Simulation summary

HfNiIrGa in F-43m, #216
functional: r2SCAN meta-GGA
plasma frequency: 1.17 eV
rms Fermi velocity: 2.41 ×10⁵ m/s
resistivity times mean free path: 100 ×10⁻¹⁶ Ω m²

Ca2AgGeSi2 in Fmmm, #69
functional: r2SCAN meta-GGA
interband ε2 (3 eV): 14
interband ε2 (5 eV): 7.2

AmSi2O2N2 in P1, #1
functional: r2SCAN meta-GGA
theoretical least direct gap: 0.36 eV
theoretical band gap with spin-orbit coupling: 0.00 eV

SrAu5 in F-43m, #216
functional: r2SCAN meta-GGA
interband ε2 (3 eV): 9.4
interband ε2 (5 eV): 4.4

CaHI2 in C2/m
functional: r2SCAN+rVV10
quadrupole coupling size (H): 0.224 MHz
highest NQR line (H): 0.168 MHz

NbV2Si6 in C222, #21
functional: r2SCAN meta-GGA
field gradient Vzz (Nb): -3.57 ×10²¹ V/m²
field gradient's asymmetry (Nb): 0.21
quadrupole coupling size (Nb): 27.7 MHz
highest NQR line (Nb): 4.59 MHz
field gradient Vzz (V): -2.17 ×10²¹ V/m²
field gradient's asymmetry (V): 0.88

Sc2GeTe in R-3m, #166
functional: r2SCAN meta-GGA
nearest neighbours (Sc–Ge): 2.73 Å
nearest neighbours (Sc–Te): 3.00 Å

VFe3Ir12 in P4/mmm, #123
functional: r2SCAN meta-GGA
nearest neighbours (Fe–Ir): 2.67 Å
nearest neighbours (Ir–Ir): 2.67 Å
nearest neighbours (V–Ir): 2.67 Å